Crystal; Space group; Theory; Electron mobility μe (full matrix elements) [cm²/Vs]
PtS2; R-3m; full matrix elements in PBEsol, on HSE06's bands; 160